Q: What does DFT (r2SCAN) give for HfMnCuRh (F-43m)?
A: The D(E) averaged from about 0.2 eV below to about 0.2 eV above EF is 0.635 states/eV per atom, the average electron speed at the Fermi level is 4.747 10⁵ m/s, the DOS spin polarization near EF is -2.07 % and the maximum spin magnetic moment on a single atom is 4.149 Bohr magnetons.

Task: estimate the hybrid DFT (HSE06) result for TiNbO4 (I-4m2) (ε_[001] = +1%, uniaxial).
Answer: D(E) averaged from about 0.2 eV below to about 0.2 eV above EF 0.138 states/eV per atom, DOS spin polarization near EF 64.06 %, maximum spin magnetic moment on a single atom 0.626 Bohr magnetons, strain-induced change in total energy 0.507 meV atom⁻¹ and axial stress under uniaxial loading (tensile positive) 1.323 GPa

Task: estimate the DFT (r2SCAN) result for TiIrNiZn (I-4m2).
Answer: D(E) averaged from about 0.2 eV below to about 0.2 eV above EF 0.352 states/eV per atom, average electron speed at the Fermi level 5.409 10⁵ m/s, direction-averaged ωp 4.633 eV, ħω_p,ab 2.181 eV, orientationally averaged ρλ figure of merit 13.35 10⁻¹⁶ Ω m² and bulk resistivity × MFP, basal plane 52.97 10⁻¹⁶ Ω m²

Q: What does DFT-LDA give for Hf2InN (R3m)?
A: The D(E) averaged from about 0.2 eV below to about 0.2 eV above EF is 0.389 states/eV per atom and the average electron speed at the Fermi level is 4.440 10⁵ m/s.

Task: estimate the DFT (PBEsol) result for Pb2Zn2BiSbF2 (P4mm).
Answer: D(E) averaged from about 0.2 eV below to about 0.2 eV above EF 0.195 states/eV per atom, isotropic shear modulus μ (Hill approximation) 12.87 GPa, Young's modulus E in the Hill approximation 35.73 GPa, C11 91.13 GPa, C12 40.05 GPa and C13 41.75 GPa

Task: estimate the DFT (r2SCAN) result for TaSn (I4/mmm) (on the lattice of VSn).
Answer: D(E) averaged from about 0.2 eV below to about 0.2 eV above EF 0.759 states/eV per atom, average electron speed at the Fermi level 4.050 10⁵ m/s, direction-averaged ωp 4.701 eV, ħω_p,ab 5.303 eV, Drude plasma energy ħω_p along the c axis 3.170 eV and orientationally averaged ρλ figure of merit 10.81 10⁻¹⁶ Ω m²

Q: What does WC give for Pd2CuSn (I4/mmm) ((010) in-plane biaxial strain of -3%)?
A: The D(E) averaged from about 0.2 eV below to about 0.2 eV above EF is 0.355 states/eV per atom and the average electron speed at the Fermi level is 8.737 10⁵ m/s.

Task: estimate the LDA+U result for EuMn2P2 (P-3m1).
Answer: D(E) averaged from about 0.2 eV below to about 0.2 eV above EF 0.742 states/eV per atom, DOS spin polarization near EF -1.87 % and maximum spin magnetic moment on a single atom 6.657 Bohr magnetons

Task: estimate the hybrid DFT (HSE06) result for RuCuGaAl (F-43m).
Answer: D(E) averaged from about 0.2 eV below to about 0.2 eV above EF 0.340 states/eV per atom, average electron speed at the Fermi level 8.329 10⁵ m/s, isotropic shear modulus μ (Hill approximation) 38.80 GPa, Young's modulus E in the Hill approximation 108.3 GPa, C11 181.6 GPa and C12 168.4 GPa

Q: What does PBEsol+SOC give for Zr3RuZn2 (P4/mmm)?
A: The D(E) averaged from about 0.2 eV below to about 0.2 eV above EF is 0.460 states/eV per atom.

Task: estimate the DFT-LDA result for Ti2Nb3 (R-3m).
Answer: D(E) averaged from about 0.2 eV below to about 0.2 eV above EF 1.518 states/eV per atom

Q: What does vdW-DF-C09 give for A15 V3Pd (Pm-3n)?
A: The D(E) averaged from about 0.2 eV below to about 0.2 eV above EF is 1.599 states/eV per atom.

Task: estimate the hybrid DFT (HSE06) result for TiV2RuN2 (Imm2).
Answer: D(E) averaged from about 0.2 eV below to about 0.2 eV above EF 0.376 states/eV per atom

Q: What does rMS-RPBEl give for TaMoW2 (Fm-3m)?
A: The D(E) averaged from about 0.2 eV below to about 0.2 eV above EF is 0.403 states/eV per atom.

Task: estimate the DFT (PBEsol) result for CoAuAgIn2 (P3m1).
Answer: D(E) averaged from about 0.2 eV below to about 0.2 eV above EF 0.754 states/eV per atom, DOS spin polarization near EF -42.04 %, isotropic shear modulus μ (Hill approximation) 31.23 GPa, Young's modulus E in the Hill approximation 85.14 GPa, C11 149.6 GPa and C12 100.7 GPa

Task: estimate the DFT (r2SCAN) result for TaRu2Ge (Fm-3m).
Answer: D(E) averaged from about 0.2 eV below to about 0.2 eV above EF 1.320 states/eV per atom, average electron speed at the Fermi level 1.944 10⁵ m/s, direction-averaged ωp 3.712 eV and orientationally averaged ρλ figure of merit 10.32 10⁻¹⁶ Ω m²

Q: What does DFT (r2SCAN) give for PdBaAs (P-6m2)?
A: The D(E) averaged from about 0.2 eV below to about 0.2 eV above EF is 0.552 states/eV per atom and the average electron speed at the Fermi level is 4.965 10⁵ m/s.

Task: estimate the DFT (r2SCAN) result for YRuIr (Imma) ((001)-plane biaxial strain: +3%, cell clamped out of plane).
Answer: D(E) averaged from about 0.2 eV below to about 0.2 eV above EF 0.965 states/eV per atom, strain-induced change in total energy 39.04 meV atom⁻¹ and mean in-plane stress (negative in compression) 10.92 GPa

Task: estimate the rev-vdW-DF2 result for TaW (Pmm2) (remark: doubtful: the average over energy may be far from the value at the Fermi level itself, and can even change the other way).
Answer: D(E) averaged from about 0.2 eV below to about 0.2 eV above EF 0.916 states/eV per atom

Task: estimate the DFT (PBEsol) result for CaIr2B2 (Fddd) (using the SrIr2B2 cell parameters).
Answer: D(E) averaged from about 0.2 eV below to about 0.2 eV above EF 0.170 states/eV per atom

Q: What does hybrid DFT (HSE06) give for 2H-Ag ((11-20) in-plane biaxial strain of -2%)?
A: The D(E) averaged from about 0.2 eV below to about 0.2 eV above EF is 0.238 states/eV per atom, the average electron speed at the Fermi level is 14.82 10⁵ m/s, the strain-induced change in total energy is 5.150 meV atom⁻¹ and the mean in-plane stress (negative in compression) is -2.723 GPa.

Task: estimate the DFT (r2SCAN) result for BaAgBi (P-6m2).
Answer: D(E) averaged from about 0.2 eV below to about 0.2 eV above EF 0.048 states/eV per atom

Task: estimate the DFT (r2SCAN) result for MgYCu3Ag (R3m).
Answer: D(E) averaged from about 0.2 eV below to about 0.2 eV above EF 0.433 states/eV per atom

Q: What does SCAN+rVV10 give for FeNi3Al4 (P4/mmm) ((100)-plane biaxial strain: +2.4%, cell clamped out of plane)?
A: The D(E) averaged from about 0.2 eV below to about 0.2 eV above EF is 0.572 states/eV per atom, the strain-induced change in total energy is 17.13 meV atom⁻¹ and the mean in-plane stress (negative in compression) is 9.637 GPa.

Task: estimate the hybrid DFT (HSE06) result for Ti3Ru (Immm) ((001)-plane biaxial strain: +2%, cell clamped out of plane).
Answer: D(E) averaged from about 0.2 eV below to about 0.2 eV above EF 0.752 states/eV per atom, average electron speed at the Fermi level 3.033 10⁵ m/s, strain-induced change in total energy 14.90 meV atom⁻¹ and mean in-plane stress (negative in compression) 7.232 GPa

Q: What does DFT (r2SCAN) give for Ca4La4IrRu (I4/mmm) ((001) in-plane biaxial strain of -1%)?
A: The D(E) averaged from about 0.2 eV below to about 0.2 eV above EF is 0.834 states/eV per atom, the strain-induced change in total energy is 2.148 meV atom⁻¹ and the mean in-plane stress (negative in compression) is -0.904 GPa.

Task: estimate the DFT (r2SCAN) result for Hf3TaC2N2 (Cmmm).
Answer: D(E) averaged from about 0.2 eV below to about 0.2 eV above EF 0.267 states/eV per atom

Q: What does rSCAN give for MgAl2B6 (P6/mmm)?
A: The D(E) averaged from about 0.2 eV below to about 0.2 eV above EF is 0.083 states/eV per atom.

Task: estimate the TASK result for Be2Pb2P3Sb (C2) (on the lattice of Be2Sn2P3Sb).
Answer: D(E) averaged from about 0.2 eV below to about 0.2 eV above EF 0.046 states/eV per atom

Q: What does GAM give for Pd3PtPb4 (Pm) (using the Pd3PtSn4 cell parameters)?
A: The D(E) averaged from about 0.2 eV below to about 0.2 eV above EF is 0.302 states/eV per atom.

Task: estimate the hybrid DFT (HSE06) result for YTi2 (R-3m).
Answer: D(E) averaged from about 0.2 eV below to about 0.2 eV above EF 0.866 states/eV per atom and average electron speed at the Fermi level 2.809 10⁵ m/s

Q: What does r2SCAN+rVV10 give for NbPdPt (Imm2) (using the NbCoPd cell parameters)?
A: The D(E) averaged from about 0.2 eV below to about 0.2 eV above EF is 0.541 states/eV per atom and the average electron speed at the Fermi level is 4.558 10⁵ m/s.